Calculated properties

We ran PBEsol on the (101) surface plane of ScY4La4 (space group #139) (film thickness 9.1 Å) and found that its ⟨dNN⟩ is 3.361 Å, its vertical distance between the film's topmost and bottommost nuclei is 7.494 Å and its separation of the closest pair of atoms is 3.327 Å.
When As substituting for Sb (11-fold site) in Ti2Ru3Sb2 (space group R3m) (1 in 14) is calculated with r2SCAN, the substitution energy is 0.2 eV.
When the point defect Nb_Zr (next to 12 Zr) in Zr3Mg (space group #123) (1 out of 27) is calculated with r2SCAN, the density of states within about 0.4 eV of the Fermi energy is 0.934 states/eV per atom.
We ran vdW-DF2 on the point defect Li_Zn (site 4 of 6) in Zn6S3Se2Te (space group #156) (1 out of 18) (remark: doubtful) and found that its net spin magnetization integrated over the cell is 0.072 μ_B and its maximum spin magnetic moment on a single atom is 0.017 μ_B.
We ran r2SCAN on Ni substituting for Rh (site 2 of 2) in NbRh (space group Pmma) (1 in 12) and found that its cell length a is 13.64 Å, its b is 2.831 Å, its cell length c is 4.823 Å and its lattice volume change on a per-atom basis is -0.789 %.
We ran HSE06 on the point defect V_N× in SnGe2N4 (space group #227) (calculated in a cell of 28 atoms) and found that its computed largest eigenvalue gap in the neighborhood of the Fermi level is 1.885 eV and its computed HOMO-LUMO gap is 0.000 eV.
We ran HSE12 on MgTiIrAl (space group F-43m) and found that its computed lowest direct band-gap energy E_dir is 2.054 eV.
When La2In (space group Pnma) is calculated with HSE06, the computed electronic band gap is 0.0 eV.